rigid-ion Morse (force field) predicts that MgSnO3 (space group Cm) has a volume of 11.2 Å³ per atom.

DFT-PBEsol gives CoRhNi2Cu2 (space group P3m1) (1/1 superlattice) a mass density of 9.870 g cm⁻³, a ⟨d_NN⟩ of 2.474 Å, a lattice parameter a of 2.536 Å, a lattice parameter c of 12.27 Å, an average distance d_avg from Co to the 12 nearest atoms of 2.499 Å and an average distance d_avg from Rh to the 12 nearest atoms of 2.563 Å.

DFT (LDA) gives ordered GeS0.5Te0.25Se0.25 (space group Pm) (1/1 superlattice) a conduction-band effective mass of 0.28 mₑ.

vdW-DF2 predicts that CoPtPdNi (space group Pmmm) has a near-Fermi-level density of states (DOS, window half-width ≈ 0.4 eV) of 1.318 states/eV per atom, a degree of spin polarisation around E_F of -62.30 % and a maximum local spin moment of 1.885 Bohr magnetons.